Simulation summary

[hybrid DFT (HSE06)] Y4InSnC2 [No. 187], neutral interstitial indium (In(i)), 32 atoms per supercell, pure elements as reference (remark: doubtful: it includes the strain energy of another functional's geometry): formation energy E_f = -0.39 eV